Computed values

crystal, space group, system, theory, remark, result
hafnium zirconate (HfZrO4), Pc, "Y at the Zr position (Y_Zr), polar orthorhombic phase, Hf and Zr in alternate (001) planes, charge 0, spin 1/2, about C1 symmetry, nucleus: Zr with 7 O at 1.98 to 2.27 Å, 3.12 Å from the atom with the most spin", DD-PBE0 on HSE06 geometries, "a lower, rearranged state exists", quadrupole coupling eQVzz/h of ⁹¹Zr 26.9 MHz; net spin on the atom (in its Voronoi cell) -0.006 electrons
monoclinic zirconium(IV) oxide, -, "La-C pair (La_Zr–C_O), charge 0, spin 1/2, on the O site with 4 Zr at a mean 2.21 Å, about C1 symmetry, nucleus: Zr with 6 O at 2.02 to 2.39 Å and 1 C at 2.15 Å, 2.15 Å from the atom with the most spin", HSE06 hybrid DFT, -, quadrupole coupling eQVzz/h of ⁹¹Zr -59.7 MHz; field-gradient asymmetry η 0.17; net spin on the atom (in its Voronoi cell) 0.008 electrons; net s spin on the atom (in its PAW sphere) -0.001 electrons; net d spin on the atom (in its PAW sphere) 0.003 electrons; net f spin on the atom (in its PAW sphere) 0.001 electrons